{"compound": "In3Au2P5", "space_group": "P4/mmm", "method": "WC", "average DOS within approximately ±0.2 eV of the Fermi level [states/eV per atom]": 0.437}
{"compound": "Ni2Cu4Al", "space_group": "R3m, No. 160", "system": "biaxially strained by -2.4% in the (0001) plane", "method": "OFR2", "average DOS within approximately ±0.2 eV of the Fermi level [states/eV per atom]": 0.597, "maximum site-projected spin moment [μB]": 0.295}
{"compound": "NbSn2Se6", "space_group": "C2/m", "system": "on the lattice of NbSn2S6", "method": "GGA-PBEsol", "average DOS within approximately ±0.2 eV of the Fermi level [states/eV per atom]": 0.288}
{"compound": "MnFe7", "space_group": "Fm-3m, No. 225", "method": "OFR2", "average DOS within approximately ±0.2 eV of the Fermi level [states/eV per atom]": 0.964, "spin polarization near the Fermi level [%]": -67.22, "maximum site-projected spin moment [μB]": 3.295}
{"compound": "NbWMoSe6", "space_group": "Cm", "method": "optB86b-vdW", "average DOS within approximately ±0.2 eV of the Fermi level [states/eV per atom]": 0.422}
{"compound": "Gd2Pd6In", "space_group": "P-3m1, No. 164", "method": "SOGGA", "remark": "doubtful", "average DOS within approximately ±0.2 eV of the Fermi level [states/eV per atom]": 0.387}
{"compound": "ScRuIn5", "space_group": "P4/mmm, No. 123", "method": "LAK", "average DOS within approximately ±0.2 eV of the Fermi level [states/eV per atom]": 0.407}
{"compound": "EuCo4P3", "space_group": "P4/mmm, No. 123", "method": "HSE06 hybrid DFT", "average DOS within approximately ±0.2 eV of the Fermi level [states/eV per atom]": 0.284, "spin polarization near the Fermi level [%]": 13.81, "maximum site-projected spin moment [μB]": 6.899}
{"compound": "NpPt2Ge2", "space_group": "I4/mmm, No. 139", "method": "HSE06 hybrid DFT", "remark": "not the ground state; doubtful: it relaxed to a cell whose proportions differ from the given one's by over 8%", "average DOS within approximately ±0.2 eV of the Fermi level [states/eV per atom]": 0.482, "spin polarization near the Fermi level [%]": -7.16, "maximum site-projected spin moment [μB]": 3.933}
{"compound": "Y2Zn2Tl", "space_group": "P4/mbm, No. 127", "method": "GGA-PBEsol", "remark": "doubtful", "average DOS within approximately ±0.2 eV of the Fermi level [states/eV per atom]": 0.713}
{"compound": "Cu7Fe", "space_group": "Fm-3m, No. 225", "method": "WC", "remark": "not the ground state", "average DOS within approximately ±0.2 eV of the Fermi level [states/eV per atom]": 0.877, "spin polarization near the Fermi level [%]": -70.33, "maximum site-projected spin moment [μB]": 2.363}
{"compound": "1T-NbSe2", "space_group": "P-3m1, No. 164", "system": "-2.4% axial strain in the [1-100] direction", "method": "rVV10", "average DOS within approximately ±0.2 eV of the Fermi level [states/eV per atom]": 0.606, "mean Fermi velocity ⟨v_F⟩ [10⁵ m/s]": 4.533, "strain energy E_s [meV/atom]": 4.533, "longitudinal stress in uniaxial tension (+) or compression (−) [GPa]": -2.817}
{"compound": "W3Pd2", "space_group": "I4/mmm, No. 139", "system": "biaxially strained by +2% in the (110) plane", "method": "TM", "average DOS within approximately ±0.2 eV of the Fermi level [states/eV per atom]": 0.769}
{"compound": "Pd3Se4", "space_group": "C2/m, No. 12", "system": "-0.5% axial strain in the [100] direction", "method": "GAM", "average DOS within approximately ±0.2 eV of the Fermi level [states/eV per atom]": 0.484}
{"compound": "TaCoNi", "space_group": "Cmcm, No. 63", "method": "GGA-PBEsol", "average DOS within approximately ±0.2 eV of the Fermi level [states/eV per atom]": 0.741, "Voigt–Reuss–Hill shear modulus [GPa]": 94.67, "VRH Young's modulus [GPa]": 252.5, "Hill-averaged Poisson ratio": 0.334, "polycrystalline longitudinal sound velocity [km s⁻¹]": 5.379, "polycrystalline transverse sound velocity [km s⁻¹]": 2.688}
{"compound": "LaZrN2", "space_group": "R-3m, No. 166", "system": "biaxially strained by +2.25% in the (0001) plane", "method": "HSE06 hybrid DFT", "average DOS within approximately ±0.2 eV of the Fermi level [states/eV per atom]": 0.220, "mean Fermi velocity ⟨v_F⟩ [10⁵ m/s]": 8.897}
{"compound": "Np", "space_group": "P4/nmm, No. 129", "method": "GGA-PBEsol", "average DOS within approximately ±0.2 eV of the Fermi level [states/eV per atom]": 2.075}
{"compound": "Hf2Rh2GaAl", "space_group": "P-6m2, No. 187", "system": "cell parameters taken from Ti2Rh2GaAl", "method": "HSE06 hybrid DFT", "average DOS within approximately ±0.2 eV of the Fermi level [states/eV per atom]": 0.344}
{"compound": "TaVW6", "space_group": "Cmmm, No. 65", "method": "DFT-LDA", "remark": "doubtful", "average DOS within approximately ±0.2 eV of the Fermi level [states/eV per atom]": 0.350}
{"compound": "Rh4Fe", "space_group": "R-3m, No. 166", "system": "pressurized to 8 GPa", "method": "DFT-LDA", "average DOS within approximately ±0.2 eV of the Fermi level [states/eV per atom]": 1.279, "spin polarization near the Fermi level [%]": -0.27, "maximum site-projected spin moment [μB]": 2.358}
{"compound": "VWS3Se", "space_group": "R3m, No. 160", "system": "cell parameters taken from NbWS3Se", "method": "r2SCAN+D3(BJ)", "average DOS within approximately ±0.2 eV of the Fermi level [states/eV per atom]": 0.182, "spin polarization near the Fermi level [%]": -48.47, "maximum site-projected spin moment [μB]": 1.055}
{"compound": "CuPt-ordered In2AsSb", "space_group": "R3m", "method": "rMS-RPBEl", "average DOS within approximately ±0.2 eV of the Fermi level [states/eV per atom]": 0.037}
{"compound": "Si2Ge3C", "space_group": "P3m1, No. 156", "method": "r2SCAN+SOC", "average DOS within approximately ±0.2 eV of the Fermi level [states/eV per atom]": 0.097}
{"compound": "Sr2Pt4Si3", "space_group": "I-4m2, No. 119", "method": "PBEsol+SOC", "average DOS within approximately ±0.2 eV of the Fermi level [states/eV per atom]": 0.591}